r2SCAN gives a defect pair of nitrogen incorporated on the oxygen sublattice and zirconium incorporated on the aluminum sublattice (N_O–Zr_Al) in α-Al₂O₃ (R-3c, no. 167) (lowest-energy configuration for each charge state) (remark: the supercell may bias an open shell's anisotropy; not checked against measurements) a minimum eigenvalue of the elastic dipole tensor P(q = -1), electron chemical potential at the VBM (positive for a defect that expands the host) of 14.0 eV, a median eigenvalue of Pij for q = -1 and EF = Ev (positive = lattice expansion) of 27.7 eV and a highest elastic dipole principal value for the defect with charge -1, Fermi level at the top of the valence band (expansion positive) of 31.7 eV.

r2SCAN on r2SCAN+rVV10 geometries gives a free-standing (101) film of 6 cation layers cut from tetragonal (P42/nmc) ZrO2 (indexed on a 3.6 × 3.6 × 5.2 Å cell, with 2 H2O taken up on each face, doped with 1 Ge for Zr per 45 Å² cell, dopants in the outermost cation layer) (remark: the same calculation in r2SCAN+rVV10 missed its lab check) a Ge dopant segregation energy referenced to the mid-film position, negative for favorable segregation of -0.466 eV per Ge.

rev-vdW-DF2 gives the reaction HfHCp(NH)Cl* → HfCp(NH)Cl* + H* on Hf/N-terminated HfN(100) (remark: this method puts whole depositions too far uphill) a ΔE of reaction with adsorbates at infinite separation of 0.46 eV.

RPBE//rev-vdW-DF2 gives the reaction H₂O* + Cl* → HCl* + OH* on Mo(321) precovered with 7.2 Cl per nm² (cell cross-section 1.11 nm^2) an activation barrier with respect to the separately adsorbed reactants of 0.86 eV and a reverse reaction barrier with respect to separately adsorbed products of 0.45 eV.